| crystal | symmetry | functional | volume [Å³/atom] |
|---|---|---|---|
| La2Ni4PdGe3 | P-4m2 | r2SCAN | 17.1 |
| Y8P3NS4 | R-3m, No. 166 | r2SCAN | 21.0 |
| MnCu6Ge2 | C2/m | r2SCAN | 13.1 |
| hoernesite (Mg3(AsO4)2·8H2O) | - | r2SCAN+rVV10 | 8.2 |